Computed values

compound & symmetry & functional & E$_{form}$(RPA) normalised by the number of S atoms [eV] \\
\hline
BiInS$_2$ & P2$_1$/m & derived from the RPA on formation and cohesion (on PBEsol's orbitals) & -1.00 \\